We ran one-shot HSE06 on r2SCAN+rVV10 orbitals and geometries on a free-standing (011) film of 8 cation layers cut from non-polar orthorhombic (Pbcn) ZrO2 (indexed on a 5.0 × 5.6 × 5.2 Å cell, with 2 H2O taken up on each face per 38 Å² cell) (remark: not checked against measurements; the Pbcn crystal isn't quite a minimum; the bare film is only metastable; it may have no barrier to the lower form; sensitive to the arrangement of H; only metastable) and found that its ionisation energy minus that of the adsorbate-free film (taken from the bulk valence band edge, mean of both sides) is 0.84 eV.
We ran r2SCAN+rVV10 on a free-standing (100) slab of antipolar orthorhombic (Pbca) Hf0.5Zr0.5O2 with 6 cation layers (cations ordered in alternating Hf and Zr planes, 2 NH3 added to each face of the 27 Å² surface cell, Miller indices for a 10.0 × 5.2 × 5.1 Å cell) (remark: not checked against measurements; the bare film is only metastable; sensitive to the arrangement of H) and found that its ionisation energy minus that of the adsorbate-free film (taken from the bulk valence band edge, mean of both sides) is -3.21 eV.
When a free-standing HfO2 slab (parent phase: polar orthorhombic Pca21, orientation: (101), cation layers: 8) (polar axis [001], (1×2) surface cell of 73 Å² with 3 × (OH⁻ adsorbed on the P+ surface, H⁺ on the P− surface)) is calculated with r2SCAN+rVV10 (remark: not checked against measurements; the bare film is only metastable; sensitive to the arrangement of H), the ionisation energy minus that of the adsorbate-free film (taken from the bulk valence band edge, mean of both sides) is -0.57 eV.